DFT results

r²SCAN+rVV10 gives the reaction PH3(g) → PH2* + H* (dissociative adsorption; PH2 goes to the Al adatom and H to the N rest atom) at an adatom and the nearest rest atom (bare Al and bare N) on clean Al-adatom AlN(000-1)-(2×2) surface (A = 1.00 nm² per surface cell) a length of the new P-Al bond in the product of 2.33 Å and a length of the new H-N bond in the product of 1.02 Å.